DFT results

Li8Nb2O9 in P-1, Nb on Li's site, site 2i at 0.29 0.63 0.05
functional: HSE06
remark: further charges may be stable
transition level above valence band (+4/+2): 3.03 eV
transition level below conduction band (+4/+2): 1.91 eV
transition level above valence band (+2/+1): 3.91 eV
transition level below conduction band (+2/+1): 1.03 eV
transition level above valence band (+1/0): 3.95 eV
transition level below conduction band (+1/0): 0.99 eV